First-principles data

Within PBEsol, Bi1 Ca2 Hg1 N1 [No. 123] (remark: without LO-TO splitting) is found to have a highest Γ-point phonon frequency of 366 cm^-1.
Within r2SCAN, Ba2 S1 Te1 [No. 166] (remark: without LO-TO splitting) is found to have a highest Γ-point phonon frequency of 172 cm^-1.
Cd3Zn3SeTe5 [P3m1] (+2% uniaxial strain along [0001]) was studied in PBEsol (remark: without LO-TO splitting), where its highest Γ-point phonon frequency equals 211 cm^-1.
Hg1 Se3 Te4 Zn6 [No. 160] was studied in MACE-MPA-0 (machine-learned potential) (remark: without LO-TO splitting), where its highest Γ-point phonon frequency equals 203 cm^-1.
Within HSE06+D3, LaHBrI [R3m] (on the lattice of LaFBrI) (remark: without LO-TO splitting) is found to have a highest Γ-point phonon frequency of 860 cm^-1.
Within HSE06, N1 Nb1 O2 Sr1 [No. 108] (+0.5% strain applied along the [110] axis) (remark: without LO-TO splitting) is found to have a highest Γ-point phonon frequency of 961 cm^-1.
V5Mo [P4/mmm] was studied in r2SCAN (remark: without LO-TO splitting), where its highest Γ-point phonon frequency equals 284 cm^-1.
Within r2SCAN, Al5 As2 In3 P6 [No. 160] (remark: without LO-TO splitting) is found to have a highest Γ-point phonon frequency of 467 cm^-1.
BaPdLi2 [R-3m] was studied in PBEsol (remark: without LO-TO splitting), where its highest Γ-point phonon frequency equals 391 cm^-1.
Within HSE06, In1 Rh2 Ti1 [No. 123] (remark: without LO-TO splitting) is found to have a highest Γ-point phonon frequency of 280 cm^-1.
Within SevenNet-l3i5 (machine-learned potential), Cd1 Cs2 F6 Na1 [No. 225] (under 4 GPa pressure) (remark: without LO-TO splitting) is found to have a highest Γ-point phonon frequency of 402 cm^-1.
Within r2SCAN, Ga1 N4 Sb3 [No. 156] (remark: without LO-TO splitting) is found to have a highest Γ-point phonon frequency of 715 cm^-1.
Within PBEsol, Cd4ZnSe2Te3 [R3m] (on the lattice of Hg4ZnSe2Te3) (remark: without LO-TO splitting) is found to have a highest Γ-point phonon frequency of 189 cm^-1.
Within PET-OMAD-S (machine-learned potential), Mo2 Nb1 V1 [No. 225] (remark: without LO-TO splitting) is found to have a highest Γ-point phonon frequency of 273 cm^-1.
Within PBEsol, As1 Cu1 In1 O4 [No. 82] (constrained to the AgCuAsO₄ lattice) (remark: without LO-TO splitting) is found to have a highest Γ-point phonon frequency of 728 cm^-1.
Within PET-OMAD-S+D3(BJ) (machine-learned potential), As4 In5 Sb1 [No. 119] (+0.8% strain applied along the [001] axis) (remark: without LO-TO splitting) is found to have a highest Γ-point phonon frequency of 225 cm^-1.